Calculated properties

homogeneous gas reaction in which Hf(CH$_{3}$)$_{2}$I$_{2}$ and Al(CH$_{3}$)$_{3}$ swap ligands to yield Hf(CH$_{3}$)$_{3}$I and Al(CH$_{3}$)$_{2}$I / ωB97X-D3(BJ) / first reactant's reacting Hf–I bond length 2.67 Å / Mayer bond order of the first reactant's reacting hafnium–iodine bond 1.13 / first reactant's Hirshfeld charge on hafnium 0.60 e / bond distance d(Al–C) (reactant 2, reacting bond) 1.96 Å / Al–C Mayer bond order in the second reactant (reacting bond) 1.05 / Hirshfeld charge on Al in the second reactant 0.59 e